Computed values

Ca3ZnTa4N4O8 [P-42m] / r2SCAN50 (remark: doubtful: it includes the strain energy of another functional's geometry) / energy of mixing from CaTaNO2 and ZnTaNO2 in the I4/mcm structure: 5.863 meV/atom